{"compound": "solid phase of Ti(NO3)4", "system": "molecular solid, P21/c, 4 f.u. per primitive cell", "method": "rev-vdW-DF2", "remark": "this method missed its lab check on differences between like compounds; this functional's sublimation energies depend on the pseudopotentials", "ΔE_sub (static, no vibrations) [kJ mol⁻¹]": 75.5, "Δ_subH at 298 K [kJ mol⁻¹]": 70.3, "static sublimation energy without molecular relaxation [kJ mol⁻¹]": 78.1, "single-molecule energy change on optimisation in vacuo from the solid-state geometry [kJ mol⁻¹]": -2.6}
{"compound": "Si at the symmetric [1-210] tilt grain boundary with (10-12) boundary plane in hcp Ru", "system": "0.69 nm² per solute atom", "method": "r2SCAN", "remark": "only its sign was checked against measurements", "Rice-Wang embrittlement energy per solute atom, signed negative for embrittlers and positive for cohesion enhancers, solute not redistributed after cleavage [eV]": 0.05, "Δ(2γ_int), solute left at its as-cleaved site [J/m^2]": 0.01}